Calculated properties

crystal  case  theory  remark  result
amorphous mixed oxide of indium, gallium and zinc in the atomic proportions 2:3:1  Ga atom (bonded to 4 O; to 5 O without the defect; 3.93 Å from the defect) at an O vacancy holding one H (charge -1; as H on metal; the missing O was bonded to 2 In, 1 Ga and 1 Zn; nearest metals In at 1.7 Å, Zn at 2.2 Å, Ga at 2.3 Å, In at 3.1 Å and Ga at 3.4 Å)  DFT-r2SCAN  such values missed their lab check; a learned potential made the glass; it may ionize in a larger cell; metals trap two of the electrons, and in HSE06 such forms are almost never as stable as charge +1; the sign means little, as η is near 1  nuclear quadrupole coupling constant C_Q of ⁷¹Ga 11.6 MHz; asymmetry ηQ of the quadrupole coupling tensor 0.92
amorphous In-Ga mixed oxide with a molar In-to-Ga ratio of 1:5  Ga atom (bonded to 4 O at 1.83 to 1.86 Å) (the highest in coupling of 3 such), quenched, defect-free, sample ID 3  r2SCAN with semicore states  such values missed their lab check; a learned potential made the glass  nuclear quadrupole coupling constant C_Q of ⁷¹Ga 15.1 MHz
amorphous In-Ga oxide (In:Ga = 1:2)  Ga atom (bonded to 5 O; 2.70 Å from the defect) at an O vacancy holding two H (charge 0; as two H on metals; the missing O was bonded to 3 Ga; nearest metals Ga at 1.9 Å, Ga at 2.3 Å, Ga at 2.4 Å, Ga at 2.9 Å and Ga at 3.0 Å)  LAK on r2SCAN geometries  such values missed their lab check; a learned potential made the glass; the sign means little, as η is near 1  nuclear quadrupole coupling constant C_Q of ⁷¹Ga -12.3 MHz
amorphous Ga-Zn mixed oxide with a molar Ga-to-Zn ratio of 5:1  Ga atom (bonded to 5 O; 4.00 Å from the defect) at interstitial H (charge +1; as a hydroxyl; nearest metals Ga at 2.4 Å, Zn at 2.6 Å, Ga at 2.6 Å, Zn at 3.1 Å and Ga at 3.1 Å)  LAK on r2SCAN geometries  such values missed their lab check; a learned potential made the glass; includes a lasting rearrangement of the glass  nuclear quadrupole coupling constant C_Q of ⁷¹Ga 13.9 MHz
amorphous-phase Ga2O3  Ga atom (bonded to 4 O at 1.76 to 2.14 Å), quenched, defect-free, sample ID 5  LAK on r2SCAN geometries  such values missed their lab check; a learned potential made the glass  nuclear quadrupole coupling constant C_Q of ⁷¹Ga 39.7 MHz
amorphous Ga-Zn oxide (Ga:Zn = 1:1)  Ga atom (bonded to 5 O; 3.73 Å from the defect) at an O vacancy (charge 0; the missing O was bonded to 1 Ga and 2 Zn; nearest metals Ga at 1.5 Å, Zn at 1.6 Å, Zn at 1.7 Å, Zn at 3.5 Å and Zn at 3.6 Å)  HSE06 on r2SCAN geometries  such values missed their lab check; a learned potential made the glass  nuclear quadrupole coupling constant C_Q of ⁷¹Ga 23.8 MHz
amorphous Ga-Zn mixed oxide with a molar Ga-to-Zn ratio of 2:1  Ga atom (bonded to 4 O; 2.42 Å from the defect) at an O vacancy (charge +2; the missing O was bonded to 2 Ga and 1 Zn; nearest metals Ga at 2.3 Å, Zn at 2.3 Å, Ga at 2.4 Å, Ga at 3.1 Å and Ga at 3.4 Å)  LAK on r2SCAN geometries  such values missed their lab check; a learned potential made the glass  nuclear quadrupole coupling constant C_Q of ⁷¹Ga 13.2 MHz
amorphous mixed oxide of indium, gallium and zinc in the atomic proportions 1:4:1  Ga atom (bonded to 6 O; 3.98 Å from the defect) at an O vacancy (charge +2; the missing O was bonded to 3 Ga; nearest metals Ga at 2.4 Å, Ga at 2.8 Å, Ga at 2.9 Å, Ga at 3.2 Å and Ga at 3.3 Å)  DFT-r2SCAN  such values missed their lab check; a learned potential made the glass; includes a lasting rearrangement of the glass  nuclear quadrupole coupling constant C_Q of ⁷¹Ga -21.5 MHz; asymmetry ηQ of the quadrupole coupling tensor 0.10